Q: What does DFT (r2SCAN) give for the S-S pair (S on Cu's site) in Cu (Fm-3m) (108-site supercell) (remark: the two sharing one site, which wasn't tried, may be lower)?
A: The d(S–S) in the lowest-energy structure found is 3.12 angstrom.

Task: estimate the ωB97X-D3(BJ) result for gaseous S2 (name: disulfur).
Answer: S–S separation 1.878 angstrom